DFT results

CdPb4S2Te3 in Cm, at 1 GPa | r2SCAN | hole mass (harmonic mean over directions): 0.235 m_e
GaPtTiLi in F-43m, on the lattice of LiZrPtGa | TASK | hole mass (harmonic mean over directions): 0.898 m_e | median energy of the optical transitions: 2.803 eV
barium zincate in P3121, -1.6% biaxial strain in the (10-10) plane | optB88-vdW (remark: doubtful) | hole mass (harmonic mean over directions): 2.708 m_e
InBi2S4I in C2/m | PBEsol (remark: doubtful) | hole mass (harmonic mean over directions): 0.702 m_e
SnCdCl6 in P312 | PBEsol (remark: doubtful) | hole mass (harmonic mean over directions): 1.292 m_e
SrSbS4 in P-1, +1.5% biaxial strain in the (001) plane | LDA | hole mass (harmonic mean over directions): 1.198 m_e
In2Ga2Al3P7 in R3m | r2SCAN | hole mass (harmonic mean over directions): 0.335 m_e
Al5InP2Sb4 in Cm | mBJ | hole mass (harmonic mean over directions): 0.245 m_e
ZnCd3Se3Te in Pm | r2SCAN | hole mass (harmonic mean over directions): 0.269 m_e
C2H6N4Se2 in P21/c | BEEF-vdW | hole mass (harmonic mean over directions): 1.970 m_e
In2Zn3Se6 in R3, +2.25% uniaxial strain along [11-20] | r2SCAN | hole mass (harmonic mean over directions): 0.376 m_e | energy relative to the unstrained cell: 2.267 meV/atom | uniaxial stress, positive in tension: 1.304 GPa
gold(III) chloride in P21/c | LDA (remark: doubtful) | hole mass (harmonic mean over directions): 2.259 m_e